HfO2 (space group Pca21), interstitial O next to interstitial O, charge +2, at a 3-fold site of O, C1 symmetry, local vibrational mode: the 2nd highest of 3, mainly a stretch of O-O by r2SCAN (remark: its lab check passed, but had no case like this) => harmonic wavenumber 905 cm-1, harmonic wavenumber (¹⁸O in place of ¹⁶O at a nearby O and the O with the shortest nearest-neighbour distance of the defect's 3) 880 cm-1, harmonic wavenumber (¹⁸O in place of ¹⁶O at an O 1.47 Å from the defect's O) 881 cm-1
short-circuited Mo(110)/Hf0.5Zr0.5O2(001)/Mo(110) capacitor with a polar Pca2_1 film, 8 cation planes thick, ordered alloy, bcc Mo strained to fit the film, abrupt single-domain model, polarization counted from cubic fluorite, with Nb in place of all the outermost cations and 1/2 O added for each outermost cation at its top interface, at the bottom electrode by PBEsol with a finer k-mesh on r²SCAN+rVV10 geometries (remark: the same calculation in r2SCAN+rVV10 missed its lab check; includes any change in the interface's bonding) => change in the electron barrier on polarization switching (pointing away from the electrode minus toward it) 0.08 eV
reaction SiH3CH3* → CH3* + SiH3* on Si-terminated PtSi(011) (axes b < a < c) precovered with 6.3 Cl per nm², surface cell area 1.58 nm² by r²SCAN+rVV10//rev-vdW-DF2 (remark: the same calculation in rev-vdW-DF2 missed its lab check on clean surfaces' barriers; the surface itself rearranges; only an estimate, as no saddle converged) => activation barrier from the adsorbed reactant 2.16 eV, reverse activation barrier from the separately adsorbed products 1.74 eV
amorphous mixed oxide of indium, gallium and zinc in the atomic proportions 1:4:1, Ga atom (bonded to 4 O at 1.81 to 1.88 Å) (the lower in coupling of 2 such), defect-free, melt-quenched sample 4 by LAK on r²SCAN geometries (remark: such values missed their lab check; a learned potential made the glass) => quadrupole coupling C_Q of ⁷¹Ga 16.5 MHz
near-interface V_Si-H defect at SiO2 on the polar faces of 4H-SiC, 4H-SiC(0001) Si-face/SiO2, interface no. 1, 0.7 Å on the semiconductor side by HSE06 (remark: one site in one model; includes a wider rearrangement of the stack; a broken-symmetry spin state; this method missed its lab check) => transition level above valence band of 4H-SiC (0/-1) 1.77 eV
gas-phase ion-pair formation e⁻ + GeH2(NMe2) → GeH2⁻ + NMe2⁺ (rearranged) + e⁻ by PBE0-D3(BJ)//ωB97X-D3(BJ) (remark: not checked against measurements) => thermochemical threshold energy at 0 K 6.86 eV
amorphous Ga-Zn oxide (Ga:Zn = 5:1), O atom (bonded to 2 Ga and 1 Zn; 3.63 Å from the defect) at interstitial H (charge +1; as a hydroxyl; nearest metals Ga at 2.3 Å, Zn at 2.4 Å, Zn at 2.8 Å, Ga at 3.0 Å and Ga at 3.3 Å) by r2SCAN (remark: such values missed their lab check; a learned potential made the glass) => quadrupole coupling C_Q of ¹⁷O 5.19 MHz, field-gradient asymmetry η 0.72
m-zirconia, defect pair of F in an interstitial position and Cl incorporated on the O sublattice (F(i)–Cl(O)), charge -1, spin 1/2, on the O site with 3 Zr at a mean 2.09 Å, about C1 symmetry, nucleus: Zr with 7 O at 2.04 to 2.35 Å and 1 Cl at 3.26 Å, 4.01 Å from the atom with the most spin by HSE06 (remark: hardly checked against measurements for such a metal; the orbital term is left out, and may be large; the isotropic part lacks core polarization) => axial ⁹¹Zr hyperfine coupling b (A∥ = a + 2b) 0.84 MHz
reaction Co(tmeda)Cl2* → CoCl2* + tmeda* on Co/Si-terminated CoSi(100) precovered with 5.1 CH3 per nm², 1.56 nm² cell, tmeda: tetramethylethylenediamine by optB88-vdW//rev-vdW-DF2 (remark: the same calculation in rev-vdW-DF2 missed its lab check on clean surfaces' barriers; no saddle was found on the path) => energy of the proposed path's top above the adsorbed reactant 0.37 eV, energy of the proposed path's top relative to the gas-phase reactant -1.80 eV
amorphous In-Ga oxide (In:Ga = 1:5), H atom (neighbours Ga at 1.54 Å (which has 3 O), In at 2.33 Å (5 O); nearest O at 2.43 and 2.69 Å) at an O vacancy holding two H (charge 0; as two H on metals; the missing O was bonded to 1 In and 2 Ga; nearest metals Ga at 2.0 Å, In at 2.0 Å, Ga at 2.4 Å, Ga at 3.0 Å and Ga at 3.2 Å) by HSE06 on r²SCAN geometries (remark: such values missed their lab check, which had only other elements; a learned potential made the glass) => quadrupole coupling C_Q of ²H 0.088 MHz, field-gradient asymmetry η 0.18
NiSi2 (nickel disilicide) (space group Fm-3m, cubic), substrate-free layer, 0.62 nm thick, parallel to the (111) plane, conduction along [1-21] at 300 K, slab of 6 atomic layers cleaved to leave Si 0.78 Å above the underlying Ni plane on each face, ordered array of 8 H adatoms per nm² on the upper face by r2SCAN (remark: not checked against measurements; magnetic here, unlike the bulk, perhaps spuriously) => ballistic conductance per width (Fermi level shifted by +0.2 eV) 3.50 G₀/nm
α-cristobalite SiO2(101) surface with 4.9 single silanol groups/nm², reaction Mg-O-H* + InMe3 → Mg-O-InMe2* + CH4 (next cycle's ligand exchange; following O-H* + MgCp2 → O-Mg(C5H5)* + CpH and then O-Mg(C5H5)* + H2O → O-Mg(OH)* + CpH; the grafted Mg is bonded to two O and one OH of the surface), 1.63 nm² supercell by transition-state theory on rev-vdW-DF2//r²SCAN+rVV10 (remark: r2SCAN+rVV10 missed its lab check on barriers; the reference surface relaxed to a lower form; the starting fragment isn't quite the equation's) => log10 of the rate constant of crossing the barrier in s⁻¹ (from the adsorbed state, 100 °C) 10.5, log10 of the rate constant of crossing the barrier in s⁻¹ (from the adsorbed state, 200 °C) 11.0, log10 of the rate constant of crossing the barrier in s⁻¹ (from the adsorbed state, 300 °C) 11.4, log10 of the rate constant of crossing the barrier in s⁻¹ (from the adsorbed state, 400 °C) 11.6
5-layer stack of InSe in AbbA BccB AbbA BccB CaaC stacking, sites labeled bottom to top, uppercase for anions and lowercase for cations by rev-vdW-DF2 (remark: not checked against measurements) => mean electrostatic potential at layer 2's atoms minus layer 1's (from the bottom) 11.7 mV, mean electrostatic potential at layer 3's atoms minus layer 2's (from the bottom) 16.1 mV, mean electrostatic potential at layer 4's atoms minus layer 3's (from the bottom) -11.1 mV, mean electrostatic potential at layer 5's atoms minus layer 4's (from the bottom) -29.8 mV
amorphous MgAl2O4, one He atom by rev-vdW-DF2 on r²SCAN+rVV10 geometries (remark: not checked against measurements; a learned potential made the glass) => barrier to permeation (highest point of the easiest path through the glass, relative to the free gas, median over 5 cells) 1.65 eV, barrier to diffusion (highest point of the easiest path through the glass, relative to the lowest site, median over 5 cells) 1.33 eV
Ge(001)-(2×1):H, reaction GeH4(g) + H* → GeH3* + H2(g) (exchange with a surface group; the molecule's Ge atom gives one of its own H atoms to the leaving group, and takes the surface's) at a surface Sn atom next to Ge, 2.56 nm² surface cell by ωB97M-V//r²SCAN+rVV10 (remark: not checked against measurements) => adsorption energy before reaction (negative if bound) -0.28 eV, reaction energy (from the separated reactants to the separated products, at the best site found) -0.48 eV
luzonite Ga0.75Al0.25As, Gd incorporated on the Al sublattice (GdAl), ordered alloy, elemental reference states for all atomic chemical potentials by HSE06 (remark: the guest's 4f shell is frozen; not checked against measurements) => formation energy with Fermi level in mid gap 0.18 eV, most stable charge with Fermi level in mid gap 0.00 e, formation energy with Fermi level at valence band top (charge 0) 0.18 eV
gas-phase WCl5 + Al(C2H5)3 ligand-exchange product complex before dissociation into W(C2H5)Cl4 and Al(C2H5)2Cl, multiplicity = 2 by ωB97X-D3(BJ) => entropy at 298 K and 1 bar relative to the separated reactants -195.0 J/(mol K), W-H distance (additional bond between the two reactants) 2.34 Å, W-H Mayer bond order (additional bond between the two reactants) 0.13, Cl-Al distance (additional bond between the two reactants) 2.31 Å, Cl-Al Mayer bond order (additional bond between the two reactants) 0.60, total Hirshfeld charge on the first reactant's atoms 0.00 e
Si0.5Ge0.5(100)-(2×1), with one Cl on each dimer atom, surface Ge atom (bonded to Cl and Si, and to F and N of the adsorbate; 1.2 Å below the adsorbate-free surface's top heavy atom) beside reacted NF3 (split into FN (on Ge and Si), F (on Si) and F (on Ge)), coverage 0.82 per nm² by PBEsol ΔSCF on r²SCAN+rVV10 geometries (remark: one random arrangement of the alloy; a 3p hole stands in for the 3d one; other products may be lower) => core-level Ge 3d5/2 binding energy (from the vacuum level of the adsorbate-free surface, calibrated to one measured line) 36.55 eV, core-level Ge 3d5/2 binding-energy shift (relative to the substrate's own line) 1.59 eV
the reaction Mo((CH3)3CN)2(N(CH3)2)2* → Mo((CH3)3CN)2(CH3NCH2)(N(CH3)2)* + H* on Si-terminated tetragonal MoSi2(112) precovered with 3.6 I per nm², 1.65 nm² cell by rev-vdW-DF2 => C-H distance in the transition state (breaking bond) 1.57 Å, magnitude of the transition state's imaginary frequency (rigid slab) 844 cm-1, net Bader charge on the adsorbate in the transition state -0.74 e, zero-point correction to the forward barrier -0.20 eV
Ga dangling bond (backed by two As and one O) with added SH near the interface of Al2O3 on Ga-terminated GaAs(001), 0.7 Å deep in GaAs, from interface 1 at its cation-terminated top (001) face bordering Al2O3 by HSE06 (remark: one site in one model; shallow levels aren't counted; a lower structure may be missing; the passivant also bonds to other atoms) => stable charge across the gap of GaAs 0.00 e
Si–Br bond scission by HF2⁻(aq) in the Si(SiH3)3–Br cluster representing a halogen-etched Si surface, associative attack at 1 molar etchant, with 2 more water molecules included explicitly by PBE0-D3(BJ)/SMD//B3LYP-D4 (remark: this method missed its lab check) => Gibbs energy of the reactant complex relative to the separated reactants (25 °C) 22.4 kJ/mol, Gibbs energy of the intermediate relative to the separated reactants (adduct, 25 °C) -8.1 kJ/mol, Gibbs energy of the product complex relative to the separated reactants (25 °C) -22.4 kJ/mol
amorphous Ga-Zn oxide (Ga:Zn = 2:1), O atom (bonded to 2 Ga and 1 Zn; 3.03 Å from the defect) at interstitial H (charge -1; as H on metal; nearest metals Ga at 1.5 Å, Zn at 2.2 Å, Ga at 2.7 Å, Ga at 3.2 Å and Zn at 3.7 Å) by HSE06 on r²SCAN geometries (remark: such values missed their lab check; a learned potential made the glass; usually not the lowest form at this charge) => quadrupole coupling C_Q of ¹⁷O 4.14 MHz
wurtzite-phase GaN in which arsenic occupies 2.08% of the anion positions, Ga48N47As cell relaxed to zero stress, spatially uniform P reversal passing through the layered hexagonal configuration by LDA (remark: not checked against measurements) => switching barrier 488.3 meV per formula unit, energy of the reversed state relative to the start, with the dopants left in place 0.0 meV per formula unit, spontaneous polarization (half the charge switched along c) 135.1 μC/cm²
NbSi2 (niobium disilicide) (space group P6_222, hexagonal), interstitial H diffusion, excluding tunneling effects, slowest principal axis of D, parallel to the (001) plane by r²SCAN+rVV10 + harmonic transition-state theory on rescaled r²SCAN geometries and vibrations (remark: not checked against measurements) => log10 of the diffusivity in m²/s (100 °C) -13.1, log10 of the diffusivity in m²/s (400 °C) -10.1, log10 of the diffusivity in m²/s (800 °C) -8.7, activation energy of diffusion (Arrhenius slope at 400 °C) 0.49 eV, log10 of the diffusion prefactor D0 in m²/s (400 °C) -6.4